Formula	Symmetry	Case	Method	Remark	Result
aluminum nitride	-	complex of Y on the Al site and O on the N site (YAl–ON), q = -1	r²SCAN	-	Bader charge of Al (mean over 2 atoms 2.2 Å from the defect's centre) 2.39 e; Bader charge of Al (one atom 2.5 Å from the defect's centre) 1.33 e; Bader charge of Al (one atom 2.6 Å from the defect's centre) 2.43 e; Bader charge of N (one atom 2.6 Å from the defect's centre) -2.30 e; Bader charge of N (mean over 2 atoms 3.0 Å from the defect's centre) -2.28 e; Bader charge of N (mean over 2 atoms 3.1 Å from the defect's centre) -2.38 e
ferroelectric orthorhombic (Pca2_1) Hf$_{0.5}$Zr$_{0.5}$O$_{2}$(111) sandwiched between short-circuited Ir(111) electrodes	-	6 cation planes thick, ordered alloy, fcc Ir strained to fit the film, abrupt single-domain model, polarization counted from cubic fluorite, polarized from bottom to top, with one O vacancy just above cation plane 5 from the bottom (by its place in the cubic fluorite), on a site that is fourfold in the bulk, one per 45 Å², neutral cell	PBEsol on r2SCAN+rVV10 geometries	not checked against measurements	vacancy formation energy (relative to O2 at 0 K, uncorrected) 5.32 eV
titanium disilicide	Cmcm	Re on the Ti site (ReTi)	r²SCAN	not checked against measurements	solution energy (against bulk Re and bulk Ti) 2.40 eV
transition state for formation of W(SiH$_{3}$)(CH$_{3}$)$_{5}$ and CH$_{4}$ from W(CH$_{3}$)$_{6}$ and SiH$_{4}$ by homogeneous vapor-phase silylation	-	along the singlet reaction coordinate	ωB97X-D3(BJ)	-	W-C distance (breaking bond) 2.33 Å; W-C Mayer bond order (breaking bond) 0.80; H-Si distance (breaking bond) 1.70 Å; H-Si Mayer bond order (breaking bond) 0.35; W-Si distance (forming bond) 2.69 Å; W-Si Mayer bond order (forming bond) 0.59
reaction step from PtF$_{6}$* and Si(CH$_{3}$)$_{3}$* to PtF$_{5}$* and SiF(CH$_{3}$)$_{3}$* on the Pt(111) facet	-	-	optB88-vdW//rev-vdW-DF2	the same calculation in rev-vdW-DF2 missed its lab check; the saddle is only one stage's, and another may be higher; a lower minimum lies just before the saddle; DFT didn't follow the whole path	activation barrier from the separately adsorbed reactants 0.52 eV
aluminum fluoride	-	F primary knock-on atom (PKA), α-AlF$_{3}$, CN 2 (Al), 176-atom box at 0 K, [-0.58 -0.37 0.94 1] recoil 82° from the nearest neighbour bond, impact parameter 0.9 Å on the F atom 2.8 Å away along the path, one trajectory, PKA energy 18.8 eV	r²SCAN	not checked against measurements	energy stored in the relaxed damage 5.33 eV
3C-SiC crystal (F-43m) with 1.5×10²¹ sulfur atoms per cubic centimeter incorporated on 3.12% of its carbon sites	-	without spin-orbit coupling, periodic arrangement of neutral dopant atoms, undoped bulk r2SCAN cell dimensions	r²SCAN	not checked against measurements	spectral weight kept by the unfolded band (at the Fermi surface) 68 %; share of the band on S (at the Fermi surface) 4.2 %; share of the band on the replaced atom before doping (at the Fermi surface) 0.9 %
amorphous In-Ga-Zn oxide (In:Ga:Zn = 3:2:1)	-	O atom (bonded to 1 In and 2 Ga at 1.87 to 2.11 Å), defect-free, quenched sample 5	r²SCAN	such values missed their lab check; a learned potential made the glass	quadrupole coupling C_Q of ¹⁷O 5.67 MHz; field-gradient asymmetry η 0.76
monoclinic hafnium oxide	-	complex of a Li interstitial defect and C on the O site (Li$_{\mathrm{i}}$–C$_{\mathrm{O}}$), charge 0, spin 1/2, on the O site with 4 Hf at a mean 2.20 Å, about C1 symmetry, nucleus: O with 3 Hf at 2.04 to 2.15 Å, 2.9 Å from the atom with the most spin	HSE06	-	isotropic ¹⁷O hyperfine coupling a -9.57 MHz; axial ¹⁷O hyperfine coupling b (A∥ = a + 2b) -4.66 MHz; net spin on the atom (in its Voronoi cell) 0.031 electrons; net s spin on the atom (in its PAW sphere) 0.001 electrons; net p spin on the atom (in its PAW sphere) 0.022 electrons
reactant complex of the gas-phase ligand exchange BCl3 + Si(CH3)3(N(CH3)2) → BCl2N(CH3)2 + SiCl(CH3)3	-	spin singlet	ωB97X-D3(BJ)	-	entropy at 298 K and 1 bar relative to the separated reactants -211.0 J/(mol K); total Hirshfeld charge on the first reactant's atoms -0.35 e
Ti$_{2}$AlC	P6$_{3}$/mmc	N bound to the C vacancy, N adjacent to 6 Ti	r2SCAN+rVV10 on rescaled r2SCAN geometries	not checked against measurements	binding energy of interstitial N to the vacancy (positive if they attract, without zero-point energy) 4.06 eV; binding energy of interstitial N to the vacancy (positive if they attract, with zero-point energy from r2SCAN) 4.05 eV
hexagonal AlN (P63mc) with O substituting for 2.78% of the N atoms (1.3×10²¹ cm⁻³)	-	periodic doping, neutral charge state, lattice vectors held at pristine r2SCAN values, 3m symmetry at the dopant	r²SCAN	not checked against measurements	mean nearest-neighbor distance of O 1.944 Å; shortest nearest-neighbor distance of O 1.942 Å; longest nearest-neighbor distance of O 1.945 Å; displacement of O from the lattice site 0.04 Å; mean nearest-neighbor distance of the replaced atom in the undoped host 1.891 Å
hydroxylated monoclinic ZrO$_{2}$(001) with a bridging OH coverage of 7.5 per nm², in which 7.5 OH per nm² have been replaced by Br	-	reaction OH(surface) + HBr(g) → Br(surface) + H2O(g), periodic surface cell, 1.07 nm² in area	r2SCAN+rVV10	not checked against measurements	mean reaction energy (from zero up to this coverage) 0.09 eV; mean reaction energy (from 5.6 per nm² up to this coverage) 0.30 eV
polar orthorhombic (Pca21) HfO$_{2}$ with Sr on 3.12% of the cation sites and Nb on 6.25% of the cation sites	-	mechanically free, single SQS configuration Hf$_{29}$Nb$_{2}$SrO$_{64}$, uniform polarization flip, spacer layers turn polar and polar layers turn into spacers	PBEsol	not checked against measurements; another path to the same state is lower	switching barrier 75.9 meV per formula unit
a-SiOₓ (x = 1.5, Si$_{44}$O$_{66}$ model)	-	reaction Si-Si + H2 → Si-H + H-Si of one molecule with one Si-Si bond, at one 2.41 Å bond picked as typical, with the attacked Si bonded to 4 Si, and the leaving Si to 2 O and 2 Si at angles of 102°, 110° and 118° to the bond	r2SCAN+rVV10	the glass is a bond-switching model	zero-point correction to the energy of the molecule beside the bond before it reacts (relative to the free gas and the empty glass) 0.04 eV; zero-point correction to the reaction energy (from the free gas and the empty glass) 0.19 eV
amorphous SiO2 with 4.1 OH per nm²	-	band of the symmetric Si-O stretch of O bonded to two Si (mixed with the skeletal bend at Si bonded to C, Cl and two O; the higher in wavenumber of 2 such; 3 modes per cell) at the reacting site after the step O-H* + O-Si(nPr)Cl2* → (O)2Si(nPr)Cl* + HCl (earlier: Si(nPr)Cl3 binds at O-H and loses Cl as HCl), 1.5 nm² cell	r2SCAN+rVV10	such values missed their lab check in r2SCAN+rVV10; one small patch, and a learned potential made the glass; the product may have lower forms; less sure, as it couples to atoms that were held	harmonic wavenumber (intensity-weighted mean) 804 cm-1; harmonic wavenumber with D in place of H 738 cm-1
TiN	Fm-3m	randomly placed Mo atoms on Ti sites, 12.0 per 100 lattice sites, or 24% of the Ti sites	r2SCAN on PBEsol geometries	-	density of states at the Fermi level 0.34 states/(eV atom)
β-silicon nitride	-	complex of a N-site vacancy and Al on the Si site (VN–AlSi), N site with 3 Si ligands, mean bond length 1.73 Å, net spin moment 1 μB when the charge is +1 and 0 μB when it is 0	HSE06	one charge is never the lowest (negative U); from an extrapolated curve; such barriers missed their lab check, and real ones can be far lower	classical capture barrier from the configuration-coordinate curves (electron capture at charge +1) 2.20 eV; Marcus capture barrier (hole capture at charge 0) 0.16 eV
sublimation 1/2 Mg2(C8H17N2)4(s) → MgC16H34N4(g) (C8H17N2 has SMILES CC[N-]C(C)=NC(C)(C)C)	-	molecular crystal in P21/c with Z = 4 in the primitive cell, ordered approximant of a disordered structure	r2SCAN+rVV10//rev-vdW-DF2	the same calculation in rev-vdW-DF2 missed its lab check on differences between like compounds	static sublimation energy (no vibrations) 151.7 kJ/mol; sublimation enthalpy at 298 K (estimated as the static energy minus 2RT) 146.7 kJ/mol
interstitial O near the interface of HfO2/SiO2 on Si(110)	-	1.6 Å into the amorphous HfO2 from interface 3, the second interface of SiO2 with HfO2, bonded to 2 Hf + 1 O at charge 0, bonded to 3 Hf at charge -2, Fermi level at the VBM of Si, against O2 molecules	r²SCAN	one site in one model; the defect moves or rebonds away from this site; not checked against measurements	formation energy (charge -2) -0.70 eV
nickel monoaluminide	Pm$\bar{3}$m	Ti randomly substituted for Al, defect-to-lattice-site ratio 11.8:100, corresponding to 24% of the aluminum positions	PBEsol	-	density 6.23 g/cm³; volume change from the perfect crystal with as many sites (uncertain by 0.5 points or more) 3.4 %
amorphous In-Ga-Zn-O (In:Ga:Zn = 5:1:6)	-	O atom (bonded to 4 Zn; 2.50 Å from the defect) at an O vacancy holding two H (charge 0; as two H on metals; the missing O was bonded to 4 Zn; nearest metals Zn at 1.9 Å, Zn at 1.9 Å, Zn at 1.9 Å, Zn at 2.2 Å and Ga at 3.5 Å)	r²SCAN	such values missed their lab check; a learned potential made the glass	quadrupole coupling C_Q of ¹⁷O 1.28 MHz; field-gradient asymmetry η 0.89
gaseous Mn(SiH3)(CO)4	-	name: tetracarbonyl(silyl)manganese	G0W0@ωB97X-D3(BJ)//ωB97X-D3(BJ)	not checked against measurements	binding energy of occupied level 7 (counted from the highest, with levels of like energy grouped) 15.9 eV; binding energy of occupied level 8 (counted from the highest, with levels of like energy grouped) 15.9 eV; binding energy of occupied level 9 (counted from the highest, with levels of like energy grouped) 16.3 eV; binding energy of occupied level 10 (counted from the highest, with levels of like energy grouped) 16.8 eV; binding energy of occupied level 11 (counted from the highest, with levels of like energy grouped) 17.7 eV; binding energy of occupied level 12 (counted from the highest, with levels of like energy grouped) 19.1 eV
clean bixbyite In$_{2}$O$_{3}$(111) surface	-	etch step *InBr + HBr(g) → *InBr-Br + H (on 1 O), where Br is shared with In (HBr splitting its H-Br bond; once the site has reacted with 1 HBr), simulation box with 1.78 nm² in-plane area	r2SCAN+rVV10	-	highest occupied level of the slab (before the step, relative to vacuum) -6.49 eV; lowest unoccupied level of the slab (before the step, relative to vacuum) -5.08 eV